LaBi (Fm-3m, No. 225), spin-paired calculation; r2SCAN; density 7.82 g/cm³; cohesion energy 4.42 eV per atom; total density of states (TDOS) at E_F 0.066 per eV per atom
Cs6FeMo2O10 (P-1, No. 2); r²SCAN+U; density 4.16 g/cm³; energy relative to competing phases 29 meV/atom
CsNaRuO3 (Cmcm, No. 63); r2SCAN; density 5.24 g/cm³; energy relative to competing phases 97 meV/atom; cohesion energy 4.14 eV per atom
CoO2 (Pnnm); r²SCAN+U; density 6.03 g/cm³; energy relative to competing phases 128 meV/atom; total density of states (TDOS) at E_F 0.02 per eV per atom
LiNd2WO6 (P2_1/c, No. 14); PBE; density 7.59 g/cm³; energy relative to competing phases 85 meV/atom; total density of states (TDOS) at E_F 0.13 per eV per atom
Ba3Fe2O6 (P-1, No. 2); r²SCAN+U; density 4.92 g/cm³; energy relative to competing phases 95 meV/atom
MnF2·2H2O (Imm2, No. 44); r²SCAN+rVV10; density 2.87 g/cm³; energy relative to competing phases 19 meV/atom; cohesion energy 3.92 eV per atom
NdOCl (P4/nmm, No. 129); PBE; density 5.71 g/cm³; energy relative to competing phases -149 meV/atom
KMnO2 (C2/m, No. 12); r2SCAN; density 3.86 g/cm³; energy relative to competing phases 111 meV/atom; cohesion energy 4.33 eV per atom; total density of states (TDOS) at E_F 0.21 per eV per atom
GdAgSn (P63mc); r2SCAN; density 8.78 g/cm³; energy relative to competing phases -79 meV/atom; cohesion energy 4.02 eV per atom; total density of states (TDOS) at E_F 0.12 per eV per atom
Cs3Sb (P6_3/mmc, No. 194); r²SCAN+rVV10; density 4.01 g/cm³; energy relative to competing phases 29 meV/atom; cohesion energy 1.83 eV per atom [experiment: Cs3Sb (phase not stated): density 4.54 g/cm³ (X-ray density)]
KMoReO6 (F-43m); r2SCAN; density 6.14 g/cm³; cohesion energy 5.47 eV per atom; total density of states (TDOS) at E_F 0.214 per eV per atom